| Formula | Space group | System | Method | Remark | Result |
|---|---|---|---|---|---|
| ordered Cd0.2Mg0.8O | No. 139 | - | SevenNet-0 (machine-learned potential) | - | volume 10.7 Å³/atom |
| Fe3SnCd2 | No. 123 | on the lattice of Fe3GaCd2 | PBEsol+DMFT | - | max. long-lived d moment (PM state) 2.192 μ_B; largest unscreened (instantaneous) d-shell local moment 2.474 μ_B |
| ZrTa3C4 | No. 12 | +1.6% uniaxial strain along [100], other dimensions held | r²SCAN | - | calculated electronic band gap 0.00 eV |
| Nb3Ni2 | No. 194 | +2.25% shear strain between [11-20] and [0001] | vdW-DF2 | - | density of states N(E) averaged over approximately EF ± 0.2 eV 1.285 states/eV per atom |
| MgHfPd2 | No. 225 | - | PBEsol | - | second-order elastic constant C44 60.64 GPa; VRH Poisson's ratio 0.360; polycrystalline longitudinal sound velocity 4.421 km/s; vt (polycrystal) 2.067 km/s; θD from the mean sound velocity 271.4 K |
| Ag2SbGaTe4 | C2 | - | PBEsol | doubtful: it relaxed to a cell whose proportions differ from the given one's by over 8% | volume 32.9 Å³/atom |
| ordered HgSe0.8Te0.2 | No. 156 | -0.5% uniaxial strain along [0001] | r²SCAN | - | average transverse strain 0.154 % |
| magnesium dicarbide | No. 136 | -0.75% biaxial strain in the (110) plane | r²SCAN | - | calculated electronic band gap 2.82 eV |